Calculated properties

HSE06 predicts that SrMn2P2 in P-3m1 (remark: doubtful: it relaxed to a cell whose proportions differ from the given one's by over 8%) has a net moment of 2.00 μB/atom.
vdW-DF-cx gives Cu$_{3}$Fe in No. 123 a net moment of 0.00 μB/atom.
r²SCAN+D3(BJ)-ATM predicts that AlTiO3 in No. 148 (-0.5% biaxial strain in the (0001) plane) has a net moment of 0.20 μB/atom.
r2SCAN predicts that CuNi$_{2}$Co in No. 123 has a net moment of 0.77 μB/atom.
HSE12 gives Mn$_{2}$Ge in No. 194 a net moment of 2.92 μB/atom.
HSE06 predicts that antiperovskite Er3InC in No. 221 (remark: not the ground state) has a net moment of 1.81 μB/atom.
As measured, CrO2 (P42/mnm) has a saturation moment per atom of 0.69 μB (rutile). vdW-DF-C09 gives rutile chromium dioxide (remark: not the ground state) a net moment of 0.00 μB/atom.
r²SCAN+rVV10 predicts that FeIrCu2 in P4mm (remark: not the ground state) has a net moment of 0.79 μB/atom.
PBEsol predicts that DyTi2Co2 in I4/mmm (+0.75% uniaxial strain along [100]) has a net moment of 0.97 μB/atom.
optB88-vdW gives TiCd2 in P6/mmm a net moment of 0.00 μB/atom.
PBEsol predicts that CuMnCr$_{10}$ in No. 12 has a net moment of 0.07 μB/atom.
LDA gives CrSnInF$_{6}$ in No. 143 a net moment of 0.33 μB/atom.